DFT results

Compound & System & Theory & Remark & ΔE$_{des}$ of the etch product [eV] \\
\hline
GaF3(01-12) at its fivefold site & reaction Ga(NMe2)3* → Ga vacancy + Ga(NMe2)3(g) at a top Ga atom (originally bonded to 5 F), 2.01 nm² cell & r2SCAN+rVV10 & not checked against measurements; a state may be metastable & 5.11 \\
CuCl$_2$ (001) & reaction Cu(PMe3)* + 2 Cl* → Cu vacancy + CuCl2(PMe3)(g) at a top Cu atom (originally bonded to 4 Cl), 1.67 nm² cell & rev-vdW-DF2//r2SCAN+rVV10 & not checked against measurements; a lower magnetic state may exist; a state may be metastable; its electronic state is in doubt & 2.40 \\
ScF$_3$(100) at its fivefold site & reaction ScCl* + 2 F* → Sc vacancy + ScF2Cl(g) at a top Sc atom (originally bonded to 5 F), 1.62 nm² cell & RPBE//r2SCAN+rVV10 & not checked against measurements; the vacancy's form may be peculiar to r2SCAN+rVV10 & 4.45 \\
CuCl (110) & reaction Cu(NH2)* → Cu vacancy + Cu(NH2)(g) at a top Cu atom (originally bonded to 3 Cl), 1.60 nm² cell & RPBE//r2SCAN+rVV10 & not checked against measurements; the whole slab distorted, so it may not be the real surface & 2.23 \\
δ-ZnCl2(100) & reaction Zn(HCOO)* + Cl* → Zn vacancy + ZnCl(HCOO)(g) at a top Zn atom (originally bonded to 4 Cl), 1.82 nm² cell & RPBE//r2SCAN+rVV10 & not checked against measurements & 1.30 \\
MgF$_2$ (110) & reaction Mg(PMe3)* + 2 F* → Mg vacancy + MgF2(PMe3)(g) at a top Mg atom (originally bonded to 5 F), 1.58 nm² cell & HSE06-D3(BJ)//r2SCAN+rVV10 & not checked against measurements & 6.34 \\
fluorinated wurtzite ZnO(10$\bar{1}$0) with 11.9 F/nm² & reaction ZnI2* → Zn vacancy + ZnI2(g) at a top Zn atom (originally bonded to 4 F and 1 O), 1.34 nm² cell & RPBE//r2SCAN+rVV10 & not checked against measurements; a state may be metastable; the surface is metastable, as it has a lower form & 0.27 \\
fluorinated monoclinic HfO2(-111), with 18.3 F per nm² & reaction Hf(NMe2)3* + F* → Hf vacancy + HfF(NMe2)3(g) at a top Hf atom (originally bonded to already come out onto the surface, 6.3 Å from its site, and has 6 F), in a rebuilt form of the surface, 1.31 nm² cell & ωB97M-V//r2SCAN+rVV10 & not checked against measurements; the surface has many rebuilt forms, and lower ones may exist; the surface is metastable, as it has a lower form & 3.24 \\